{"compound": "wurtzite GaP", "space_group": "P63mc", "system": "Si substituting for Ga, under -0.75% of biaxial strain in the (0001) plane, 1 in 18", "method": "r²SCAN+D4", "remark": "doubtful: it includes the strain energy of another functional's geometry", "substitution energy [eV]": 1.64}
{"compound": "SnSrF₄", "space_group": "R3̄m, #166", "system": "F-site H (HF) (next to 3 Sn and 1 Sr), 1 in 16", "method": "PBEsol", "substitution energy [eV]": 4.43}